Within r2SCAN+rVV10//rev-vdW-DF2, acac loss from adsorbed Ru(acac)2(CO)2, giving Ru(acac)(CO)2* and acac*, over Ru(0001) at a precoverage of 4.4 C2H5 per nm² (1.59 nm² cell, acac: acetylacetonate) (remark: the same calculation in rev-vdW-DF2 missed its lab check on clean surfaces' barriers; the layer rearranges into a higher form than its reference, and a lower one may exist; the search may have missed a lower arrangement of the layer; a lower path may have been missed) is found to have a forward activation barrier from the adsorbed reactant of 1.69 eV.
the reaction MoO2(acac)2* → MoO(acac)2* + O* on Mo(110) precovered with 9.1 O per nm² (1.75 nm² cell, acac: acetylacetonate) was studied in rev-vdW-DF2 (remark: this method missed its lab check on clean surfaces' barriers; the saddle is mainly another motion than the bond's breaking), where its forward activation barrier from the adsorbed reactant equals 0.46 eV and its TS energy vs. gas-phase reactant equals -4.65 eV.
Within RPBE//rev-vdW-DF2, the Ir(acac)3* → Ir(acac)2* + acac* step on iridium (211) bearing 5.5 adsorbed NH per nm² (1.82 nm² cell, acac: acetylacetonate) (remark: the layer rearranges into a higher form than its reference, and a lower one may exist; the search may have missed a lower arrangement of the layer; DFT didn't follow the whole path; the reactant is unbound in this method, so this means little) is found to have a forward activation barrier from the adsorbed reactant of 1.99 eV.